Computed values

[r2SCAN+rVV10] bismuth copper indium selenide (BiCuIn4Se8) in R3m: In 5s-band center vs. EF (occupied states) = -6.25 eV, In 5p electron count per atom (filled states) = 1.6, Se 4p electron count per atom (filled states) = 4.6, Se 4p-band center vs. EF (occupied states) = -2.71 eV
[r2SCAN+rVV10] La3PTe2 in C2/c: Te 5s-band center vs. EF (occupied states) = -12.08 eV, Te 5p electron count per atom (filled states) = 4.4, Te 5p-band center vs. EF (occupied states) = -3.83 eV
[r2SCAN+rVV10] Cu2GeTe2 in C2/c: Te 5s-band center vs. EF (occupied states) = -11.93 eV, Te 5p electron count per atom (filled states) = 4.4, Te 5p-band center vs. EF (occupied states) = -3.61 eV
[r2SCAN+rVV10] barium lanthanum telluride (BaLa4Te5) in C2/m: Te 5s-band center vs. EF (occupied states) = -12.11 eV, Te 5p electron count per atom (filled states) = 4.6, Te 5p-band center vs. EF (occupied states) = -3.86 eV
[r²SCAN] La3BC2Br2 in Pnma: C 2p-band center vs. EF (occupied states) = -3.27 eV, Br 4p electron count per atom (filled states) = 5.3, Br 4p-band center vs. EF (occupied states) = -5.43 eV
[r²SCAN] YbAuSb in P63mc: Sb 5s-band center vs. EF (occupied states) = -10.57 eV, Sb 5p electron count per atom (filled states) = 3.7, Sb 5p-band center vs. EF (occupied states) = -3.91 eV
[r2SCAN+rVV10] strontium lanthanum arsenide (SrLa3As4) in P2/c: As 4p-band center vs. EF (occupied states) = -1.06 eV
[r²SCAN] LaNi2GeAs in P4/nmm: Ge 4s-band center vs. EF (occupied states) = -8.94 eV, Ge 4p electron count per atom (filled states) = 2.9, Ge 4p-band center vs. EF (occupied states) = -3.49 eV, As 4s electron count per atom (filled states) = 1.5, As 4s-band center vs. EF (occupied states) = -11.62 eV, As 4p electron count per atom (filled states) = 3.8
[r2SCAN+rVV10] calcium tin telluride (Ca3Sn4Te8) in C2/m: Te 5p-band center vs. EF (occupied states) = -2.28 eV
[r2SCAN+rVV10] lanthanum tin phosphide (La2SnP) in Cmcm: Sn 5p-band center vs. EF (occupied states) = -2.11 eV, P 3p electron count per atom (filled states) = 3.8, P 3p-band center vs. EF (occupied states) = -2.23 eV
[r2SCAN+rVV10] Sn4TeSe4 in I4/m: Te 5p-band center vs. EF (occupied states) = -2.19 eV, Se 4p electron count per atom (filled states) = 4.4, Se 4p-band center vs. EF (occupied states) = -3.15 eV
[r²SCAN] yttrium manganese aluminum carbide (YMn2AlC) in Cmcm: C 2p-band center vs. EF (occupied states) = -3.33 eV
[r2SCAN+rVV10] Y6Sb3AsSe2 in C2/m: As 4s-band center vs. EF (occupied states) = -11.47 eV, As 4p electron count per atom (filled states) = 4.0, As 4p-band center vs. EF (occupied states) = -3.34 eV, Se 4p electron count per atom (filled states) = 4.7, Se 4p-band center vs. EF (occupied states) = -4.90 eV
[r2SCAN+rVV10] potassium europium zinc telluride (KEuZnTe3) in Cmcm: Zn 3d-band center vs. EF (occupied states) = -6.66 eV, Te 5s electron count per atom (filled states) = 1.8, Te 5s-band center vs. EF (occupied states) = -10.24 eV, Te 5p electron count per atom (filled states) = 4.7, Te 5p-band center vs. EF (occupied states) = -1.56 eV
[r2SCAN+rVV10] La3CSe2 in C2/c: Se 4p-band center vs. EF (occupied states) = -4.08 eV
[r2SCAN+rVV10] La2MgBi4 in P-4m2: Bi 6p-band center vs. EF (occupied states) = -1.81 eV
[r2SCAN+rVV10] La4GeAs2Se in P2/m: Ge 4p-band center vs. EF (occupied states) = -0.85 eV, As 4s electron count per atom (filled states) = 1.5, As 4s-band center vs. EF (occupied states) = -9.94 eV, As 4p electron count per atom (filled states) = 3.8, As 4p-band center vs. EF (occupied states) = -1.99 eV, Se 4p electron count per atom (filled states) = 4.6
[r2SCAN+rVV10] Y2SbS in R-3m: S 3p-band center vs. EF (occupied states) = -5.31 eV
[r²SCAN] Y8SiAs4S3 in R-3m: As 4p-band center vs. EF (occupied states) = -3.05 eV, S 3p electron count per atom (filled states) = 4.7, S 3p-band center vs. EF (occupied states) = -5.00 eV
[r2SCAN+rVV10] silver bismuth tin selenide (Ag3Bi3SnSe8) in R-3m: Sn 5s-band center vs. EF (occupied states) = -8.18 eV, Sn 5p electron count per atom (filled states) = 2.1, Se 4p electron count per atom (filled states) = 4.6, Se 4p-band center vs. EF (occupied states) = -3.08 eV
[r²SCAN] SnMo6Se8 in R-3: Se 4p-band center vs. EF (occupied states) = -3.33 eV
[r²SCAN] Y4C2Te in Cmcm: Te 5p-band center vs. EF (occupied states) = -4.43 eV
[r²SCAN] ScZrSnC in P63mc: Sn 5p-band center vs. EF (occupied states) = -2.62 eV, C 2p electron count per atom (filled states) = 3.4, C 2p-band center vs. EF (occupied states) = -2.75 eV
[r2SCAN+U+rVV10] thallium vanadium bromide (Tl3VBr7) in C2: Br 4p-band center vs. EF (occupied states) = -2.55 eV
[r2SCAN+rVV10] Sn4Sb3Se in Cmmm: Sb 5p-band center vs. EF (occupied states) = -3.04 eV, Se 4p electron count per atom (filled states) = 4.4, Se 4p-band center vs. EF (occupied states) = -3.26 eV
[r2SCAN+rVV10] Y6Bi2As3Te in C2/m: As 4s-band center vs. EF (occupied states) = -11.14 eV, As 4p electron count per atom (filled states) = 4.0, As 4p-band center vs. EF (occupied states) = -3.10 eV, Te 5s electron count per atom (filled states) = 1.6, Te 5s-band center vs. EF (occupied states) = -12.38 eV, Te 5p electron count per atom (filled states) = 4.6
[r2SCAN+U] potassium silver plutonium bromide (K3Ag2PuBr9) in C2/m: Pu 5f-band center vs. EF (occupied states) = -1.77 eV, Br 4p electron count per atom (filled states) = 5.5, Br 4p-band center vs. EF (occupied states) = -2.25 eV
[r2SCAN+rVV10] rubidium tin bromide (Rb3Sn4Br12) in Im-3: Br 4p-band center vs. EF (occupied states) = -2.73 eV
[r²SCAN] hafnium tin carbide (Hf2SnC) in R-3m: C 2p-band center vs. EF (occupied states) = -4.10 eV
[r2SCAN+rVV10] Ta2WTe2Se4 in P3m1: Te 5p-band center vs. EF (occupied states) = -3.11 eV, Se 4p electron count per atom (filled states) = 4.4, Se 4p-band center vs. EF (occupied states) = -3.19 eV
[r²SCAN] YRu2SiC in Cmcm: C 2p-band center vs. EF (occupied states) = -4.39 eV
[r²SCAN] Cu3GeS4 in Pmn21: S 3p-band center vs. EF (occupied states) = -3.94 eV